Simulation summary

α-cristobalite SiO2(101) with 4.9 single silanols per nm², etch step (*O)3SiF + PF5(g) → (*O)2SiF2 + *OPF4 (PF5 breaking the Si-O back bond), 1.63 nm² cell | HSE06-D3(BJ)//r²SCAN+rVV10 (remark: r2SCAN+rVV10 missed its lab check on barriers) | activation energy Ea with respect to the adsorbed reactant state 1.23 eV | E(TS) − E(separated reactants) 0.95 eV | reverse barrier 0.38 eV | overall activation barrier ΔE‡ (largest uphill difference between any state and a subsequent one) 1.23 eV
clean Si(001)-2×1, strained by −3.0% in its plane, reaction Ge (second layer) + Si (top layer) → Ge (top layer) + Si (second layer) (direct exchange between the top two layers; the two bonded atoms swap places directly, with no adatom or vacancy to help), 2.22 nm² cell | RPBE//r²SCAN+rVV10 (remark: not checked against measurements; a bare dimer is flat rather than buckled in some state) | Ea 1.09 eV | reverse barrier 1.53 eV | Ea,overall (largest energy increase from any state to a later one) 1.09 eV
amorphous Si3N4 with 4.3 NH2 and 4.3 NH per nm², reaction ZrCl4 → ZrCl3* + Cl*, 1.16 nm² cell | optB88-vdW//r²SCAN+rVV10 (remark: r2SCAN+rVV10 missed its lab check on barriers; its edge-sharing tetrahedra may be unusually reactive; one patch of a glass that a learned potential made; the slab has a lower form) | reaction barrier from the adsorbed state 1.30 eV | apparent barrier (transition state vs. separated reactants) -0.74 eV
amorphous HfO2 with 6.7 OH/nm², reaction O-H* + RuCpEt(CO)2 → O-RuEt(CO)2* + CpH (RuCpEt(CO)2 = dicarbonyl(cyclopentadienyl)(ethyl)ruthenium), cell footprint 1.19 nm² | r²SCAN+rVV10 (remark: this method missed its lab check on barriers; a higher saddle may lie on the way; one patch of a glass that a learned potential made) | reaction barrier from the adsorbed state 1.38 eV | apparent barrier (transition state vs. separated reactants) 0.33 eV
Si(111), with one H on each top Si atom, etch step (*Si)GeBr3 → *SiBr + GeBr2(g) (GeBr2 leaving), 1.15 nm² cell | HSE06-D3(BJ)//r²SCAN+rVV10 (remark: r2SCAN+rVV10 missed its lab check on barriers) | Ea 1.16 eV | Ea,rev (from the adsorbed products) 0.69 eV
clean TiN(100), reaction Mo(cht)(CO)3 → C10H7MoO3* + H* (by C-H scission, on the surface's metal atoms; Mo(cht)(CO)3 = tricarbonyl(cycloheptatriene)molybdenum) at a full inhibitor layer of butanethiol (bound by BuSH → C4H9S* + ½ H2; 5.6 per nm²), cell footprint 1.78 nm² | r²SCAN+rVV10 (remark: not checked against measurements; from a constrained structure, not a true saddle; its electronic state is in doubt; other bonds change too; the inhibitors move aside, over an unknown barrier; the reference layer relaxed to a lower form) | reaction barrier from the adsorbed state 6.98 eV
otherwise H-saturated 4H-SiC(11-20), reaction SiCl4(g) → SiCl3* + Cl* (dissociative adsorption; SiCl3 goes to the C atom and Cl to the Si atom) at two bonded surface atoms (bare Si and bare C), cell cross-section 1.07 nm² parallel to the surface | RPBE//r²SCAN+rVV10 (remark: r2SCAN+rVV10 missed its lab check on barriers) | energy barrier measured from the adsorbed state 0.83 eV | apparent activation energy (TS relative to the separated reactants) 1.10 eV | reverse barrier 1.14 eV | Ea,overall (largest energy increase from any state to a later one) 1.10 eV
clean Cu(100) surface, reaction aniline → C6H6N* + H* (by C-H scission), cell footprint 1.01 nm² | rev-vdW-DF2//r²SCAN+rVV10 (remark: r2SCAN+rVV10 missed its lab check on barriers) | reaction barrier from the adsorbed state 1.31 eV | apparent barrier (transition state vs. separated reactants) 0.38 eV
W native oxide, modeled as a-WO3 with 4.1 OH/nm², reaction C2H5O* + H* → EtOH at a full inhibitor layer of ethanol (bound by EtOH + OH* → C2H5O* + H2O; 3.4 per nm²), cell footprint 1.46 nm² | ωB97M-V//r²SCAN+rVV10 (remark: r2SCAN+rVV10 missed its lab check on layers' densities and losses; may be too low, as electrons probably enter the slab's coarsely sampled conduction band; one patch of a glass that a learned potential made) | Ea 0.37 eV | E_rxn, adsorbed final state 0.27 eV | reaction energy including product desorption 2.20 eV | by-product desorption energy 1.93 eV